Calculated properties

According to rev-vdW-DF2, CpH adsorbed on Al/Cu-terminated η2-CuAl(001) (axes b < c < a) has a change in zero-point energy upon adsorption of 0.02 eV, a net Bader charge of the adsorbate of -1.37 e, an adsorption-induced work function change at a coverage of one adsorbate per 1.23 nm² of -0.22 eV and a highest harmonic wavenumber of the adsorbate of 3081 cm^-1.